Computed values

Compound; Symmetry; Case; Theory; Remark; Result
Au13Ag3; Amm2; neutral Ag(Au) (site 7 of 7), 32-atom cell, Au-rich; MS0; doubtful: it includes the strain energy of another functional's geometry; formation energy 0.01 eV
Sc10Ge3Te3; P-62m; neutral Ge-on-Te antisite, 32-atom cell; AM05; -; density of states within about 0.4 eV of the Fermi level 0.823 states/eV per atom
TiV2N; P4/nmm; (100)-oriented surface, 6.0 Å film; DFT (PBEsol); -; work function 3.65 eV
Bi2OS2; Cmc21; -; DFT (r2SCAN); doubtful: two programs disagree under PBEsol; extinction coefficient at 589 nm 0.112
Sn4TeS7; -; neutral V(S) (site 3 of 3) in a sheet, 36-atom cell, from the pure elements; DFT (PBEsol); -; formation energy 2.07 eV
Sr2Pd; Pnma; -; hybrid DFT (HSE06); -; calculated band gap 0.00 eV
NbFeB4; P6/mmm; neutral V(Nb), 24-atom cell, from the pure elements; DFT (LDA); doubtful: it includes the strain energy of another functional's geometry; formation energy 4.03 eV
SrRhAs; P213; -; DFT (PBEsol); -; bulk modulus 83 GPa
Ge5Si7; P-4m2; Sn(Si) (site 1 of 4), 1 in 28; PET-OMat-S (machine-learned potential); -; substitution energy 0.39 eV
Ti5Ge3; P63/mcm; Na(Ti) (8-fold site), 1 in 20; TM; doubtful: it includes the strain energy of another functional's geometry; substitution energy 3.08 eV
MgZn2Ga2O6; Cm; -; DFT (PBEsol); -; hole mass (harmonic mean over directions) 0.940 m_e
MnFeSi2; Fm-3m; Ga(Si), 1 in 16; hybrid DFT (HSE06); -; density of states within about 0.4 eV of the Fermi level 0.599 states/eV per atom
Sc3Ru2IrAl3; P-62m; (10-10)-oriented surface, 11.7 Å film; DFT (r2SCAN); -; calculated band gap 0.00 eV
FeTaO4; C2/m; -; WC; doubtful: it includes the strain energy of another functional's geometry; formation energy -2.14 eV per atom
Cd3ZnSSe3; Pm; neutral V(S), 32-atom cell; hybrid DFT (HSE06); -; "calculated widest gap near the Fermi level 1.924 eV; calculated gap between filled and empty levels 1.924 eV"
Ba2Zr3O8; C2/m; (110)-oriented surface, 11.5 Å film; SG4; -; calculated smallest direct gap 3.946 eV
Ti3Pt; Pm-3n; Pd substituting for Pt, 1 in 8; DFT (PBEsol); -; density of states within about 0.4 eV of the Fermi level 1.223 states/eV per atom
Sc4Ga3Ge; Pmm2; neutral V(Sc) (next to 5 Ga and 2 Ge), 32-atom cell, from the pure elements; hybrid DFT (HSE06); doubtful: it includes the strain energy of another functional's geometry; formation energy 3.07 eV
ZnSnO3; Pnc2; -; MACE-MPA-0+D3(BJ) (machine-learned potential); -; lowest optical phonon at the zone centre (negative if imaginary) 93.52 cm⁻¹
ZrVS2Se2; P2/m; nanosheet, 1 layer; r2SCAN+D3(BJ); -; net magnetic moment 0.18 μB per atom
PuPt; Cmcm; (001) surface, 4.2 Å film; DFT (LDA); -; work function 3.66 eV
Sc2Pt4ZnSi3; P-4m2; neutral Zn(Si) (8-fold site), 30-atom cell, from the pure elements; DFT (PBEsol); -; formation energy 0.68 eV
AgCo4MnSe8; F-43m; -; DFT (PBEsol); -; "density of states within about 0.4 eV of the Fermi level 0.379 states/eV per atom; spin polarisation near the Fermi level 21.55 %; largest spin moment on one atom 3.551 μB"
AgCu4Zn8; C2/m; Au(Zn) (12-fold site), 1 in 16; PET-MAD-S 1.6 (machine-learned potential); -; substitution energy -0.02 eV